With r2SCAN, we obtain for LiRa2IO6 (Fm-3m) a splitting of the top two valence bands of 0.00 eV.